1. intermetallic Rh8Sn (001) surface (space group I4/mmm, #139), film thickness 7.7 Å: AM05 workfunction 4.77 eV